Calculated properties

Q: What does r²SCAN give for the (001) surface plane of MgMnPd₆ [I4mm] (terminated by MgPd over 2 Pd)?
A: The work function Φ is 4.36 eV.